## interstitial H close to the interfaces between SiO2 and both polar basal faces of 4H-SiC (model 3), SiO2/4H-SiC(0001) Si-face interface 1, 1.4 Å into the amorphous SiO2, neighbours 1 C at q = +1 and 1 C at q = -1
hybrid DFT (HSE06) results
remark: one site in one model; its rebonding leaves an atom further out short of a bond; this method missed its lab check
Franck–Condon level for 0 → +1 above the valence band top of 4H-SiC: 0.85 eV
E_relax after vertical transition (0 → +1): 0.89 eV
configuration-coordinate difference ΔQ between the +1 and 0 charge states: 1.9 amu^½ Å